DFT results

[r2SCAN+rVV10] substrate-free ZrO2 film with a thickness of 8 cation layers, cut parallel to the (011) plane of the polar Pca21 crystal, polarization along c, per 38 Å² cell: 3 H2O on each side, 1 H⁺ removed from the positive side and added to the negative side (remark: not checked against measurements): mean M–(μ_2-O) bond distance on the face with positive bound charge = 2.01 Å, mean Bader charge of 2-coordinate oxygen at the positively polarised face = -1.28 e